## zeta′-Au5Sn, under 5 GPa pressure
GGA-PBEsol results
lowest optical-branch frequency at the BZ center (negative for an imaginary mode): 46.72 1/cm

## Hg4TeS3 (P-43m)
GGA-PBEsol results
formation energy from the elements: -0.14 eV/atom

## TiCoCuSn (F-43m)
r²SCAN results
mass per unit volume: 8.452 g/cm3
mean NN distance: 2.642 angstrom
lattice parameter a: 6.102 angstrom
mean bond length between the Co site and its 8 nearest neighbours: 2.642 angstrom

## TiMoIr3Co3 (P-4m2)
r2SCAN-L results
computed energy gap: 0.00 eV